DFT results

Within PBEsol, cubic BiK3 in Fm-3m is found to have a B0 of 13 GPa. orthorhombic SiS2 in Ibam (+1.2% uniaxial strain along [100]) was studied in PBE+D3(BJ), where its B0 equals 17 GPa.